Calculated properties

formula, space group, case, method, remark, result, lab value
tetragonal Fe6PdPt, P4/mmm, -, GGA-PBEsol, -, density of states within about 0.2 eV of the Fermi level 1.080 states/eV per atom; spin polarisation near the Fermi level -56.88 %; largest spin moment on one atom 2.664 μB, -
Ge3Si2C, Imm2, at 15 GPa, GFN1-xTB (tight binding), doubtful: so small a gap may close between the k-points, calculated band gap 0.10 eV, -
MgCuNF, P3m1, -, GGA-PBEsol, without LO-TO splitting, top optical phonon 697 cm⁻¹, -
ZnO, -, -1.2% [0001] uniaxial strain, HSEsol, -, calculated smallest direct gap 2.337 eV, unstrained ZnO (P63mc): band gap = 3.4 eV (298 K)
monoclinic IrPd3Si4, Pm, +1.5% [001] uniaxial strain, GGA-PBE, -, volume 15.0 Å³ per atom, -
monoclinic Na2CoSnO4, C2/m, (001)-plane biaxial strain: -1%, PET-OMat-S (machine-learned potential), -, volume 11.7 Å³ per atom, -
monoclinic ordered Cd0.2Zn0.8S0.8Te0.1Se0.1, Pm, +1.5% axial strain along [100] at fixed cross-section, GGA-PBEsol, -, calculated band gap 0.50 eV, -
orthorhombic ordered Hf0.5Ti0.5Ge, Pmma, -, PET-MAD-S 1.6 (machine-learned potential), -, lowest optical phonon at the zone centre (negative if imaginary) -33.50 cm⁻¹, -